Relaxed structures from a DFT study of these cases:
- solid Mo(C12H10N3)2(NtBu)2 (C12H10N3 has SMILES c1ccc(N=N[N-]c2ccccc2)cc1); molecular crystal
- gaseous Mo(C12H10N3)2(NtBu)2 (C12H10N3 has SMILES c1ccc(N=N[N-]c2ccccc2)cc1)

They can include metastable forms, forms that only their symmetry keeps from distorting, and reference structures, such as a clean host or a free molecule. Many lattices were held, and may come from another functional.

The crystal (MoC32H38N8), relaxed in rev-vdW-DF2 with the lattice free:
{"group": "P2_1/c", "cell": {"a": 16.693, "b": 10.474, "c": 19.481, "beta": 113.15}, "sites": [["C", "4e", 0.0004, 0.0486, 0.7706], ["C", "4e", 0.0234, 0.7312, 0.6623], ["C", "4e", 0.0568, 0.6283, 0.7118], ["C", "4e", 0.0657, 0.2438, 0.3674], ["C", "4e", 0.0818, 0.6094, 0.9598], ["C", "4e", 0.0835, 0.0986, 0.053], ["C", "4e", 0.0893, 0.0751, 0.8006], ["C", "4e", 0.0898, 0.6978, 0.9091], ["C", "4e", 0.1224, 0.1788, 0.8488], ["C", "4e", 0.1285, 0.6247, 0.0364], ["C", "4e", 0.146, 0.6982, 0.4355], ["C", "4e", 0.1505, 0.2296, 0.1707], ["C", "4e", 0.1694, 0.1472, 0.1131], ["C", "4e", 0.1839, 0.7309, 0.0628], ["C", "4e", 0.1927, 0.6812, 0.5118], ["C", "4e", 0.2216, 0.2248, 0.0779], ["C", "4e", 0.2946, 0.0252, 0.4442], ["C", "4e", 0.3003, 0.0107, 0.8065], ["C", "4e", 0.3086, 0.623, 0.314], ["C", "4e", 0.3176, 0.0298, 0.382], ["C", "4e", 0.3319, 0.0876, 0.8697], ["C", "4e", 0.3486, 0.6773, 0.3854], ["C", "4e", 0.3504, 0.0777, 0.5118], ["C", "4e", 0.3722, 0.0339, 0.941], ["C", "4e", 0.3801, 0.5987, 0.4482], ["C", "4e", 0.3976, 0.084, 0.3896], ["C", "4e", 0.4295, 0.1337, 0.5191], ["C", "4e", 0.4412, 0.0744, 0.1665], ["C", "4e", 0.4529, 0.1352, 0.4578], ["C", "4e", 0.4585, 0.5503, 0.7115], ["C", "4e", 0.4596, 0.039, 0.7159], ["C", "4e", 0.4698, 0.6615, 0.6642], ["H", "4e", 0.0256, 0.0337, 0.2658], ["H", "4e", 0.0377, 0.5279, 0.9395], ["H", "4e", 0.042, 0.1799, 0.024], ["H", "4e", 0.0479, 0.0403, 0.0788], ["H", "4e", 0.0524, 0.6855, 0.8493], ["H", "4e", 0.0685, 0.709, 0.1485], ["H", "4e", 0.0917, 0.1629, 0.4051], ["H", "4e", 0.0961, 0.0401, 0.0114], ["H", "4e", 0.1093, 0.1774, 0.1937], ["H", "4e", 0.1161, 0.1825, 0.6438], ["H", "4e", 0.1221, 0.5563, 0.0763], ["H", "4e", 0.1338, 0.0134, 0.7868], ["H", "4e", 0.1535, 0.6293, 0.3963], ["H", "4e", 0.1832, 0.1921, 0.5478], ["H", "4e", 0.1922, 0.1987, 0.8725], ["H", "4e", 0.2118, 0.2444, 0.7172], ["H", "4e", 0.2338, 0.5207, 0.9391], ["H", "4e", 0.2364, 0.5996, 0.5329], ["H", "4e", 0.2374, 0.1667, 0.0377], ["H", "4e", 0.2694, 0.0523, 0.7509], ["H", "4e", 0.2828, 0.2405, 0.6213], ["H", "4e", 0.3265, 0.1914, 0.8637], ["H", "4e", 0.3322, 0.0726, 0.5599], ["H", "4e", 0.3548, 0.7189, 0.891], ["H", "4e", 0.385, 0.0632, 0.1129], ["H", "4e", 0.398, 0.0955, 0.9901], ["H", "4e", 0.4023, 0.0174, 0.7285], ["H", "4e", 0.409, 0.6762, 0.6146], ["H", "4e", 0.4116, 0.6412, 0.5035], ["H", "4e", 0.4153, 0.0846, 0.3413], ["H", "4e", 0.426, 0.1521, 0.1975], ["H", "4e", 0.4483, 0.1292, 0.6845], ["H", "4e", 0.4665, 0.5375, 0.1799], ["H", "4e", 0.4737, 0.1725, 0.5728], ["H", "4e", 0.4768, 0.14, 0.8538], ["H", "4e", 0.4844, 0.6751, 0.0369], ["H", "4e", 0.4847, 0.7498, 0.1969], ["H", "4e", 0.4987, 0.1018, 0.1553], ["Mo", "4e", 0.2729, 0.5871, 0.7126], ["N", "4e", 0.1468, 0.6084, 0.7401], ["N", "4e", 0.1814, 0.5454, 0.8021], ["N", "4e", 0.2199, 0.0405, 0.1544], ["N", "4e", 0.2303, 0.7462, 0.6391], ["N", "4e", 0.2446, 0.6569, 0.1862], ["N", "4e", 0.2635, 0.5203, 0.8125], ["N", "4e", 0.28, 0.7057, 0.253], ["N", "4e", 0.3847, 0.584, 0.7288]]}

A free molecule (32 C, 38 H, 1 Mo and 8 N atoms), relaxed in rev-vdW-DF2:
79
pbc="F F F"
H 4.736 4.951 1.763
H 0.917 -3.242 -5.877
H -4.982 -4.955 0.201
H 0.05 4.346 -5.218
H 3.293 3.662 3.339
H 4.773 4.337 -0.652
H -0.473 -3.915 -3.915
H 2.44 -1.279 -5.696
H -4.767 -3.866 -2.031
H -3.728 -4.028 2.15
H -1.285 2.3 -5.709
H 0.846 4.776 -2.892
H 1.905 1.77 2.492
H 3.369 2.463 -1.494
H -0.325 -2.627 -1.786
H 2.575 0.014 -3.573
H -3.301 -1.878 -2.323
H -2.27 -2.025 1.853
H -1.816 0.683 -3.891
H 0.291 3.166 -1.069
H -3.26 2.104 1.924
H -3.092 0.583 2.842
H -3.308 2.132 3.714
H -0.971 0.102 4.133
H -1.157 1.627 5.048
H 0.36 1.289 4.172
H -1.406 3.85 3.759
H -1.403 3.829 1.969
H 0.106 3.517 2.865
H -0.342 -3.898 1.107
H 1.17 -4.634 1.714
H 1.199 -3.595 0.256
H 2.961 -2.095 1.278
H 2.983 -3.121 2.746
H 2.696 -1.358 2.883
H 0.54 -1.8 4.146
H 0.789 -3.565 4.018
H -0.73 -2.837 3.434
N 2.038 0.361 -1.133
N -1.954 0.047 -1.439
N -0.787 1.245 1.692
N 0.449 -1.337 1.481
C 4.126 4.123 1.398
C 0.982 -2.685 -4.94
C -4.344 -4.079 0.077
C -0.194 3.646 -4.416
C 3.314 3.403 2.278
C 4.147 3.775 0.044
C 0.203 -3.059 -3.843
C 1.839 -1.583 -4.836
C -4.222 -3.465 -1.173
C -3.638 -3.56 1.166
C -0.947 2.499 -4.69
C 0.253 3.886 -3.114
C 2.534 2.348 1.813
C 3.367 2.727 -0.436
C 0.281 -2.344 -2.65
C 1.925 -0.858 -3.652
C -3.405 -2.351 -1.347
C -2.821 -2.444 1.009
C -1.255 1.594 -3.679
C -0.051 2.991 -2.092
C 2.553 2.001 0.453
C 1.148 -1.243 -2.543
C -2.698 -1.831 -0.248
C -0.815 1.844 -2.367
N 1.747 0.938 0.028
N 1.143 -0.556 -1.328
N -1.856 -0.719 -0.359
N -1.048 0.968 -1.306
C -2.843 1.655 2.837
C -0.735 1.176 4.137
C -0.982 3.357 2.87
C 0.737 -3.735 1.245
C 2.507 -2.251 2.268
C 0.357 -2.684 3.518
C -1.314 1.854 2.884
C 0.991 -2.499 2.128
Mo -0.112 0.059 0.58

A free molecule (32 C, 38 H, 1 Mo and 8 N atoms), relaxed in rev-vdW-DF2:
79
pbc="F F F"
H -5.07 -4.159 2.734
H 2.979 4.283 4.294
H 5.234 2.648 -3.852
H -4.42 4.404 2.805
H -3.363 -3.45 4.407
H -4.912 -3.32 0.387
H 0.964 3.241 5.322
H 3.755 3.523 2.046
H 4.264 0.354 -4.031
H 4.059 4.376 -2.492
H -2.29 5.497 2.116
H -4.92 2.079 2.05
H -1.508 -1.934 3.744
H -3.061 -1.779 -0.263
H -0.281 1.455 4.114
H 2.519 1.721 0.849
H 2.135 -0.192 -2.852
H 1.945 3.82 -1.307
H -0.659 4.273 0.687
H -3.297 0.866 0.598
H -3.726 -1.783 -2.467
H -3.179 -0.515 -3.595
H -3.303 -2.214 -4.145
H -0.705 -0.416 -4.315
H -0.888 -2.089 -4.92
H 0.412 -1.693 -3.757
H -1.579 -3.947 -3.264
H -2.052 -3.518 -1.594
H -0.341 -3.416 -2.086
H 3.796 -0.577 -0.507
H 4.443 -1.941 0.451
H 3.263 -0.811 1.182
H 1.708 -2.716 1.786
H 2.871 -3.887 1.092
H 1.169 -3.871 0.535
H 1.958 -3.597 -1.876
H 3.66 -3.605 -1.335
H 3.046 -2.248 -2.314
N -0.543 -0.188 2.233
N -0.032 2.363 -0.842
N -1.244 -0.918 -1.777
N 1.223 -1.418 -0.453
C -4.261 -3.487 2.442
C 2.445 3.49 3.768
C 4.302 2.402 -3.339
C -3.715 3.872 2.164
C -3.304 -3.087 3.379
C -4.168 -3.021 1.129
C 1.314 2.901 4.345
C 2.878 3.065 2.509
C 3.76 1.118 -3.435
C 3.641 3.37 -2.577
C -2.52 4.485 1.773
C -3.993 2.569 1.743
C -2.261 -2.238 3.017
C -3.134 -2.167 0.754
C 0.617 1.897 3.681
C 2.192 2.058 1.835
C 2.573 0.805 -2.778
C 2.456 3.07 -1.91
C -1.606 3.812 0.969
C -3.091 1.885 0.933
C -2.172 -1.768 1.694
C 1.062 1.459 2.419
C 1.912 1.776 -2.01
C -1.897 2.507 0.534
N -1.14 -0.907 1.288
N 0.406 0.484 1.664
N 0.731 1.407 -1.357
N -1.013 1.754 -0.245
C -3.037 -1.565 -3.296
C -0.629 -1.479 -4.041
C -1.376 -3.264 -2.425
C 3.546 -1.331 0.255
C 2.008 -3.241 0.867
C 2.784 -2.964 -1.521
C -1.578 -1.805 -2.872
C 2.39 -2.225 -0.229
Mo -0.154 -0.338 -0.516
